Simulation summary

## α-quartz BeF₂ (No. 152)
PBE results
theoretical largest eigenvalue gap in the neighborhood of the Fermi level: 8.270 eV
theoretical energy gap between occupied and unoccupied states: 8.270 eV

## TaSSe, substitutional Cl on the S site in a sheet, site fraction 1/12
PBEsol results
substitution energy: -0.43 eV